At the DFT (r2SCAN) level, P_Si at the (114)[1-10] symmetric tilt grain boundary in C11b WSi$_{2}$ (substituting on the most compressed Si site, one solute atom per 0.82 nm²) (remark: not checked against measurements) shows a segregation energy E$_{seg}$ (zero: solute substituting in bulk WSi$_{2}$, negative: bound) of -0.24 eV. According to DFT (r2SCAN), As on the Si site at the coincidence interface between tetragonal WSi$_{2}$(110) and Ti-terminated TiN(111) (substituting on the most compressed Si site, one solute atom per 0.71 nm², matched at 4:9 surface cells, rotated by 0.2°, TiN strained by 1.2% and 0.4%) (remark: not checked against measurements; an idealized interface, with no sites tried inside the TiN) has a segregation energy E$_{seg}$ (zero: solute substituting in bulk WSi$_{2}$, negative: bound) of -0.55 eV.